compound, case, theory, remark, shortest distance from the molecule's N to the surface's H [Å], net Bader charge of the adsorbed molecule [e]
"methylated a-SiO2 slab modeling SiOCH, bearing 2.8 Si-CH3 groups and 1.4 OH groups per nm²", "pentakis(dimethylamido)tantalum adsorbed, 1.45 nm² supercell", r²SCAN+rVV10, one patch of a glass that a learned potential made; the slab may have a lower form, 1.73, 0.07